Task: estimate the PBEsol result for Cd2Si2PAs3 in C2.
Answer: elastic Debye temperature θD 310.3 K

Task: estimate the optPBE-vdW result for Mg6TlGaN in F-43m.
Answer: density of states within about 0.4 eV of the Fermi energy 0.393 states/eV per atom, highest zone-center phonon frequency of the computed cell 432.6 1/cm and enthalpy of mixing ΔH_mix from the Fm-3m end members Mg6Tl2N and Mg6Ga2N 6.050 meV atom⁻¹

Task: estimate the HISS result for SrZnInGe2 in Imm2.
Answer: cell volume per atom 23 Å3/atom

Q: What does vdW-DF3-opt2 give for RbCaCO3F in P-6m2?
A: The Voigt–Reuss–Hill shear modulus is 27.02 GPa, the polycrystalline Young's modulus (Hill) is 70.06 GPa, the C11 is 101.0 GPa, the C12 is 33.71 GPa and the C13 is 34.41 GPa.

Q: What does r2SCAN give for Sc2InN3 in C2/m?
A: The ΔEf is -1.4 eV per atom.

Q: What does r2SCAN give for Ni2Ge in P63/mmc ((11-20)-plane biaxial strain: +0.5%)?
A: The c-axis length is 5.056 Å, the density ρ is 9.102 g/cm³, the mean nearest-neighbor separation is 2.373 Å, the d_min(Ge–first shell) is 2.295 Å, the maximum first-shell Ge–neighbour separation r_max is 2.645 Å and the strain perpendicular to the (11-20) plane is -0.536 %.
When unstrained Ni2Ge (NiAs type, P63/mmc) is measured, a = 3.95, c = 5.04 Å (composition may deviate from nominal).

Q: What does PET-MAD-S 1.6 (machine-learned potential) give for HfW2N2 in Immm?
A: The lowest zone-center optical phonon frequency (negative if imaginary) is 114.6 1/cm.

Task: estimate the TPSSh result for GaVO4 in P2/c.
Answer: calculated band gap 2.4 eV